First-principles data

Task: estimate the DFT-r2SCAN result for Mn3O5(OH) (No. 8).
Answer: bulk modulus 153 GPa

Q: What does DFT-r2SCAN give for 211 MAX phase Ta2AlC?
A: The density is 11.69 g/cm³, the energy above competing phases is 6 meV/atom, the cohesive energy is 7.34 eV/atom and the states at Fermi level is 0.31 per eV per atom.
In experiments on Ta2AlC (P63/mmc), the density is 11.46 g/cm³.